Computed values

Within PET-OMat-S (machine-learned potential), VFeNi6 [Fm-3m] is found to have a bulk modulus of 196 GPa.
CsYMoWO8 [P3m1] was studied in CHGNet 0.3.0 (machine-learned potential), where its bulk modulus equals 14 GPa.
delafossite AgInO2 [R-3m] was studied in MACE-MPA-0+D3(BJ) (machine-learned potential), where its bulk modulus equals 104 GPa.
B2NP [P3m1] was studied in MACE-MPA-0 (machine-learned potential), where its bulk modulus equals 187 GPa.
TiNi3 [Pm-3m] (in the unit cell of TiPt3) was studied in PET-OMat-S (machine-learned potential), where its bulk modulus equals 42 GPa.
TiAlN2 [P4/mmm] was studied in DFT (PBEsol), where its bulk modulus equals 274 GPa.
Within MACE-MPA-0 (machine-learned potential), FeSi-type RuSi is found to have a bulk modulus of 195 GPa.
BaSiO3 [Amm2] was studied in DFT (PBEsol), where its bulk modulus equals 96 GPa.
Ga4SbAs3 [P-43m] was studied in PBE+D3, where its bulk modulus equals 57 GPa.
As measured, CdSe (Fm-3m) has a bulk modulus of 74 GPa (6-coordinate, high-pressure phase). Within WC, CdSe [Fm-3m] is found to have a bulk modulus of 79 GPa.
SnSSe [R3m] was studied in DFT (PBE), where its bulk modulus equals 34 GPa.
W3NbSi8 [C2/m] was studied in PET-OMat-S (machine-learned potential), where its bulk modulus equals 205 GPa.